Q: What does ωB97M-V/SMD//B3LYP-D4 give for the aqueous cleavage of the Si-C bond of SiF3-CH(SiH3)2 (a cluster model of SiC or SiCO) by HF (3 further explicit waters, etchant at 1 mol/L, associative path) (remark: this method missed its lab check)?
A: The E$_{el}$(reactant complex) − E$_{el}$(separated reactants) is -24.0 kJ/mol, the E$_{elec}$ rel. to isolated reactants (TS1, Si-F formation/H transfer) is -19.7 kJ/mol, the electronic energy of INT (adduct) relative to infinitely separated reactants is -52.7 kJ/mol, the electronic energy of the second transition state relative to the separated reactants (Si-O forms, Si-C breaks and 2 H transfers) is 94.7 kJ/mol and the relative electronic energy of the product complex (separated reactants set to zero) is -127.3 kJ/mol.